## bare W(110) slab, reaction HfI4 → HfI3* + I* at a full inhibitor layer of acetylacetone (enol) (bound by Hacac → C5H7O2* + ½ H2; 2.7 per nm²), 1.48 nm² cell, gas at 10 Pa
transition-state theory on optB88-vdW//r2SCAN+rVV10 results
remark: not checked against measurements; from a constrained structure, not a true saddle; the product can fall back, so it assumes a further step that takes 1 s; with estimated vibrations
log10 of the net turnover frequency in s⁻¹ at 150 °C, neglecting competing reactions: -21.9
log10 of the net turnover frequency in s⁻¹ at 250 °C, neglecting competing reactions: -20.5
log10 of the net turnover frequency in s⁻¹ at 350 °C, neglecting competing reactions: -19.5

## amorphous SiO2 with 4.1 OH per nm², reaction [CH3O3S]* + HfCp(NMe2)3 → NMe2* + [CH3O3S]Hf(C5H5)(NMe2)2 (HfCp(NMe2)3 = (cyclopentadienyl)tris(dimethylamido)hafnium) at a full inhibitor layer of methanesulfonic acid (bound by MeSO3H + OH* → CH3SO3* + H2O; 3.4 per nm²), less one molecule per cell,, 1.45 nm² cell, gas at 10 Pa
transition-state theory on optB88-vdW//r2SCAN+rVV10 results
remark: not checked against measurements; one patch of a glass that a learned potential made; the slab has a lower form; with estimated vibrations
log10 of the net turnover frequency in s⁻¹ at 150 °C, neglecting competing reactions: -4.9
log10 of the net turnover frequency in s⁻¹ at 250 °C, neglecting competing reactions: -5.2
log10 of the net turnover frequency in s⁻¹ at 350 °C, neglecting competing reactions: -5.4

## amorphous HfO2 with 6.7 OH per nm², reaction [C4H9S]* + Hf(OtBu)4 → OtBu* + [C4H9S]Hf(OtBu)3 (Hf(OtBu)4 = tetrakis(tert-butoxo)hafnium) at a full inhibitor layer of butanethiol (bound by BuSH + OH* → C4H9S* + H2O; 3.3 per nm²), less one molecule per cell,, 1.19 nm² cell, gas at 10 Pa
transition-state theory on ωB97M-V//r2SCAN+rVV10 results
remark: not checked against measurements; crowded by its periodic images; in the adsorbed product the ligand only bridges to the surface; no saddle was found; one patch of a glass that a learned potential made; the products lie above the transition state; with estimated vibrations
log10 of the net turnover frequency in s⁻¹ at 150 °C, neglecting competing reactions: -13.9
log10 of the net turnover frequency in s⁻¹ at 250 °C, neglecting competing reactions: -11.0
log10 of the net turnover frequency in s⁻¹ at 350 °C, neglecting competing reactions: -9.0

## bare Ru(0001) slab, reaction Ru(EtCp)2 → C14H17Ru* + H* (by C-H scission; Ru(EtCp)2 = bis(ethylcyclopentadienyl)ruthenium) at a full inhibitor layer of (dimethylamino)trimethylsilane (bound by SiMe3(NMe2) → SiC5H14N* + ½ H2; 1.9 per nm²), less one molecule per cell,, 1.57 nm² cell, gas at 10 Pa
transition-state theory on r2SCAN+rVV10 results
remark: not checked against measurements; an unconfirmed saddle; assumes that the H is carried off; with estimated vibrations
log10 of the net turnover frequency in s⁻¹ at 150 °C, neglecting competing reactions: 4.2
log10 of the net turnover frequency in s⁻¹ at 250 °C, neglecting competing reactions: 4.1
log10 of the net turnover frequency in s⁻¹ at 350 °C, neglecting competing reactions: 4.1